[r2SCAN+rVV10] AbA-BcB-AbA-BcB-AbA-BcB-stacked 6-layer MoS2, stacking order: bottom → top, anions: uppercase (remark: not checked against measurements): share of the conduction band minimum on layer 5 from the bottom = 50 %, share of the conduction band minimum on layer 6 from the bottom = 0.00 %
[HSE06 on r2SCAN+rVV10 geometries] 6-layer stack of H-MoTe2 in AbA BcB AbA BcB AbA BcB stacking, stacking order: bottom → top, anions: uppercase (remark: not checked against measurements): share of the conduction band minimum on layer 5 from the bottom = 20 %, share of the conduction band minimum on layer 6 from the bottom = 5 %
[HSE06 on r2SCAN+rVV10 geometries] a 6-layer stack of BN in Ab Bc Ca Ab Bc Ca stacking, sites lettered from the bottom, anions in capitals (remark: not checked against measurements): share of the conduction band minimum on layer 5 from the bottom = 37 %, share of the conduction band minimum on layer 6 from the bottom = 26 %